With r²SCAN, we obtain for ordered Ca₀.₅Ba₀.₅TiO₃ [P4mm] (at the lattice parameters of CaPbTi₂O₆) a mean distance from the Ba site to its 8 nearest neighbours of 2.746 Å.